crystal & symmetry & case & functional & result & measured \\
\hline
double perovskite Sr2MgUO6 & - & - & r2SCAN meta-GGA & crystal density 6.42 g cm⁻³; E_compound − E_competing phases 9 meV per atom; cohesive energy of the solid 6.09 eV atom⁻¹ & - \\
La4In2O & I4/mmm & - & r2SCAN+rVV10 & crystal density 6.37 g cm⁻³; E_compound − E_competing phases 99 meV per atom; cohesive energy of the solid 4.83 eV atom⁻¹; N(EF) 0.46 per eV per atom & - \\
Y2Ni2Ag & Cmmm & - & r2SCAN meta-GGA & crystal density 6.86 g cm⁻³; E_compound − E_competing phases -9 meV per atom; cohesive energy of the solid 4.44 eV atom⁻¹; N(EF) 0.77 per eV per atom & - \\
ScFeIr & Imma & - & r2SCAN meta-GGA & crystal density 10.36 g cm⁻³; E_compound − E_competing phases 76 meV per atom; cohesive energy of the solid 5.94 eV atom⁻¹; N(EF) 0.54 per eV per atom & - \\
ScMn6Ge6 & P6/mmm & - & r2SCAN meta-GGA & crystal density 7.32 g cm⁻³; E_compound − E_competing phases 3 meV per atom; cohesive energy of the solid 3.88 eV atom⁻¹; N(EF) 0.23 per eV per atom & - \\
Ga2AlSb3 & I-4m2 & - & r2SCAN+rVV10 & crystal density 5.13 g cm⁻³; E_compound − E_competing phases 3 meV per atom; cohesive energy of the solid 3.25 eV atom⁻¹ & - \\
Er4C2O & R-3m & - & r2SCAN+D4 & crystal density 9.53 g cm⁻³; E_compound − E_competing phases 9 meV per atom; N(EF) 0.29 per eV per atom & - \\
Ti5Cr & Cmmm & - & r2SCAN meta-GGA & crystal density 4.74 g cm⁻³; E_compound − E_competing phases 56 meV per atom; cohesive energy of the solid 4.43 eV atom⁻¹; N(EF) 0.84 per eV per atom & - \\
Sr2Pd10H & Cmm2 & - & r2SCAN meta-GGA & crystal density 9.08 g cm⁻³; E_compound − E_competing phases 2 meV per atom; cohesive energy of the solid 3.98 eV atom⁻¹; N(EF) 0.89 per eV per atom & - \\
Ag8Ga7SbO16 & R-3m & - & HSE06 hybrid DFT & crystal density 7.10 g cm⁻³; E_compound − E_competing phases 118 meV per atom & - \\
Ru4BeSi3 & I4/mmm & - & r2SCAN meta-GGA & crystal density 8.68 g cm⁻³; E_compound − E_competing phases -9 meV per atom; cohesive energy of the solid 6.01 eV atom⁻¹; N(EF) 0.40 per eV per atom & - \\
YTe2S & Cmcm & - & r2SCAN+rVV10 & crystal density 5.84 g cm⁻³; E_compound − E_competing phases 85 meV per atom; cohesive energy of the solid 4.39 eV atom⁻¹; N(EF) 0.15 per eV per atom & - \\
ZnMn2WO6 & R3 & - & r2SCAN meta-GGA & crystal density 6.79 g cm⁻³; E_compound − E_competing phases 55 meV per atom; cohesive energy of the solid 5.33 eV atom⁻¹ & - \\
AgAl7W12O48 & P1 & spin polarization neglected & r2SCAN meta-GGA & crystal density 5.23 g cm⁻³; cohesive energy of the solid 6.27 eV atom⁻¹ & - \\
scandium monotelluride & Fm-3m & - & r2SCAN+rVV10 & crystal density 5.70 g cm⁻³; E_compound − E_competing phases 76 meV per atom; cohesive energy of the solid 4.65 eV atom⁻¹; N(EF) 0.73 per eV per atom & ScTe (hexagonal, P63/mmc): density = 5.65 g/cm³ (298 K) \\
AgIn31Te16Se32 & P1 & spin polarization neglected & r2SCAN+rVV10 & crystal density 5.07 g cm⁻³; cohesive energy of the solid 3.19 eV atom⁻¹ & - \\
ScInS3 & C2/m & - & r2SCAN+rVV10 & crystal density 3.92 g cm⁻³; E_compound − E_competing phases 83 meV per atom; cohesive energy of the solid 4.63 eV atom⁻¹ & - \\
thallium cadmium triiodide & Pnma & - & r2SCAN+rVV10 & crystal density 6.41 g cm⁻³; E_compound − E_competing phases 2 meV per atom; cohesive energy of the solid 2.30 eV atom⁻¹ & - \\
rock-salt magnesium sulfide & Fm-3m & - & r2SCAN+rVV10 & crystal density 2.68 g cm⁻³; E_compound − E_competing phases -846 meV per atom; cohesive energy of the solid 4.15 eV atom⁻¹ & density = 2.68 g/cm³ (cubic, theoretical density), cohesive energy = 739 kJ/mol (heats of formation) \\
Sr4Mg4ZnCo3(PO4)8 & P1 & - & r2SCAN+U & crystal density 3.93 g cm⁻³; E_compound − E_competing phases 11 meV per atom & - \\
scrutinyite (lead dioxide) & - & - & r2SCAN+rVV10 & crystal density 9.79 g cm⁻³; cohesive energy of the solid 3.96 eV atom⁻¹; N(EF) 0.018 per eV per atom & density = 9.75 g/cm³ (α (columbite type)); PbO2 (P42/mnm): cohesive energy = 3.34 eV per atom (heats of formation) \\
TmNiGa4 & Cmcm & - & r2SCAN meta-GGA & crystal density 8.54 g cm⁻³; E_compound − E_competing phases -4 meV per atom; N(EF) 0.28 per eV per atom & - \\
NiUO4 & Imma & - & r2SCAN+U+rVV10 & crystal density 8.39 g cm⁻³; E_compound − E_competing phases -8 meV per atom & - \\
tin telluride & R3m & - & r2SCAN+rVV10 & crystal density 6.40 g cm⁻³; E_compound − E_competing phases -40 meV per atom; cohesive energy of the solid 3.27 eV atom⁻¹ & SnTe (Fm-3m): cohesive energy = 568 kJ/mol, or 2.94 eV per atom (heats of formation); SnTe (β, cubic, Fm-3m): density = 6.445 g/cm³ \\
FeCo2Ga3 & P4/mmm & - & r2SCAN meta-GGA & crystal density 8.80 g cm⁻³; E_compound − E_competing phases 86 meV per atom; cohesive energy of the solid 3.90 eV atom⁻¹; N(EF) 0.26 per eV per atom & - \\
SrCr2O4 & Pmmn & - & r2SCAN meta-GGA & crystal density 4.86 g cm⁻³; E_compound − E_competing phases -59 meV per atom; cohesive energy of the solid 5.56 eV atom⁻¹ & - \\
Rb2SiTe5 & I4/mcm & - & r2SCAN meta-GGA & crystal density 4.66 g cm⁻³; E_compound − E_competing phases 27 meV per atom; cohesive energy of the solid 2.80 eV atom⁻¹ & - \\
La6Ir3Pd & P2_1/m & - & r2SCAN meta-GGA & crystal density 8.55 g cm⁻³; E_compound − E_competing phases 2 meV per atom; cohesive energy of the solid 5.65 eV atom⁻¹; N(EF) 0.63 per eV per atom & - \\
Ti3NiSi3 & C2/m & - & r2SCAN meta-GGA & crystal density 4.81 g cm⁻³; E_compound − E_competing phases 28 meV per atom; cohesive energy of the solid 5.47 eV atom⁻¹; N(EF) 0.58 per eV per atom & - \\
B2 ScCd & Pm-3m & - & r2SCAN meta-GGA & crystal density 5.99 g cm⁻³; E_compound − E_competing phases -66 meV per atom; cohesive energy of the solid 2.87 eV atom⁻¹; N(EF) 0.80 per eV per atom & - \\
MgBeSn2As4 & I-4 & - & r2SCAN meta-GGA & crystal density 4.77 g cm⁻³; E_compound − E_competing phases 22 meV per atom; cohesive energy of the solid 3.23 eV atom⁻¹ & - \\
Cu3Ni4GeV16O48 & C2 & - & r2SCAN meta-GGA & crystal density 3.70 g cm⁻³; E_compound − E_competing phases 16 meV per atom; cohesive energy of the solid 5.60 eV atom⁻¹; N(EF) 0.15 per eV per atom & - \\